Simulation summary

We ran SevenNet-0 (machine-learned potential) on C2 Cr3 N2 Ni3 (space group Cm) (remark: doubtful: the cell and its end members may not have kept one structure) and found that its mixing energy relative to Cr3CN and Ni3CN in the Cmcm structure is -125.7 meV atom⁻¹.